{"compound": "gas-phase ion-pair formation e⁻ + AlMe2(NEtMe) → AlMe2⁻ + NEtMe⁺ (rearranged) + e⁻", "method": "ωB97M-V//ωB97X-D3(BJ)", "remark": "not checked against measurements", "0 K thermochemical threshold energy [eV]": 8.38}
{"compound": "the gas-phase dissociative ionization e⁻ + Si(NMe2)2(OH) → Si(NMe2)(OH) + NMe2⁺ + 2 e⁻", "method": "B2GP-PLYP-D3(BJ)//ωB97X-D3(BJ)", "remark": "not checked against measurements; a ground state's spin is unsure; the ion is taken intact, though it has a lower isomer", "0 K thermochemical threshold energy [eV]": 10.69}
{"compound": "Sb⁻ + OH channel in DEA to Sb(OH) in the gas phase", "method": "ωB97M-V//ωB97X-D3(BJ)", "remark": "not checked against measurements", "0 K thermochemical threshold energy [eV]": 1.99}
{"compound": "gas-phase dissociative electron attachment e⁻ + ReO2(OMe) → ReO(OMe) + O⁻", "method": "PBE0-D3(BJ)//ωB97X-D3(BJ)", "remark": "not checked against measurements", "0 K thermochemical threshold energy [eV]": 5.46}
{"compound": "gas-phase dissociative electron attachment e⁻ + ZnEt(OMe) → ZnEt⁻ + OCH3", "method": "PBE0-D3(BJ)//ωB97X-D3(BJ)", "remark": "not checked against measurements", "0 K thermochemical threshold energy [eV]": 2.73}
{"compound": "gas-phase dissociative electron attachment e⁻ + InMe2(tBu) → InMe(tBu) + CH3⁻", "method": "B2GP-PLYP-D3(BJ)//ωB97X-D3(BJ)", "remark": "not checked against measurements", "0 K thermochemical threshold energy [eV]": 2.60}
{"compound": "gas-phase dissociative ionization e⁻ + Zr(OMe)2 → Zr(OMe) + OCH3⁺ (rearranged) + 2 e⁻", "method": "CCSD(T)//ωB97X-D3(BJ)", "remark": "not checked against measurements; a ground state's spin is unsure", "0 K thermochemical threshold energy [eV]": 12.06}
{"compound": "the gas-phase dissociative electron attachment e⁻ + SiH2(CF3) → SiH2⁻ + CF3", "method": "CCSD(T)//ωB97X-D3(BJ)", "remark": "not checked against measurements", "0 K thermochemical threshold energy [eV]": 1.54}
{"compound": "EI fragmentation GaCl(PH3) + e⁻ → [PH3]⁺ + GaCl + 2e⁻ (gas phase)", "method": "PBE0-D3(BJ)//ωB97X-D3(BJ)", "remark": "not checked against measurements", "0 K thermochemical threshold energy [eV]": 9.91}
{"compound": "CH2F⁻ + CH2F channel of DEA to gaseous CH2FCH2F", "system": "parent molecule: 1,2-difluoroethane", "method": "B2GP-PLYP-D3(BJ)//ωB97X-D3(BJ)", "remark": "not checked against measurements", "0 K thermochemical threshold energy [eV]": 3.73}
{"compound": "gas-phase dissociative ionization e⁻ + ZrCl3(acac) → ZrCl2(acac) + Cl⁺ + 2 e⁻", "system": "acac: acetylacetonato", "method": "B2GP-PLYP-D3(BJ)//ωB97X-D3(BJ)", "remark": "not checked against measurements", "0 K thermochemical threshold energy [eV]": 17.18}
{"compound": "gas-phase P(NH2)2⁺ production via e⁻ + P(NH2)3 → P(NH2)2⁺ + NH2 + 2e⁻", "method": "CCSD(T)//ωB97X-D3(BJ)", "remark": "not checked against measurements", "0 K thermochemical threshold energy [eV]": 9.53}
{"compound": "gas-phase dissociative electron attachment e⁻ + SiMe(OMe)2 → Si(OMe)2 + CH3⁻", "method": "r2SCAN-D4//ωB97X-D3(BJ)", "remark": "not checked against measurements", "0 K thermochemical threshold energy [eV]": 1.92}
{"compound": "gas-phase dissociative ionization e⁻ + Si(vinyl)F → SiF⁺ + C2H3 + 2 e⁻", "method": "PBE0-D3(BJ)//ωB97X-D3(BJ)", "remark": "not checked against measurements", "0 K thermochemical threshold energy [eV]": 11.09}
{"compound": "MnO2Cl + O⁻ channel of DEA to gaseous MnO3Cl", "method": "r2SCAN-D4//ωB97X-D3(BJ)", "remark": "not checked against measurements; the double hybrid and the other functionals disagree; a ground state's spin is unsure", "0 K thermochemical threshold energy [eV]": 2.35}
{"compound": "gas-phase dissociative ionization e⁻ + Si(O)MeF → SiOF + CH3⁺ + 2 e⁻", "method": "B2GP-PLYP-D3(BJ)//ωB97X-D3(BJ)", "remark": "not checked against measurements", "0 K thermochemical threshold energy [eV]": 13.48}